Computed values

Compound  Functional  Remark  ΔE_rxn (species adsorbed separately) [eV]
the reaction CHC* → CH* + C* on Ru(10-11)  optB88-vdW//rev-vdW-DF2  not checked against measurements  -0.97
N(CH3)2* + HCOOH* → HN(CH3)2* + HCOO* on Mo(110)  optB88-vdW//rev-vdW-DF2  not checked against measurements  -0.40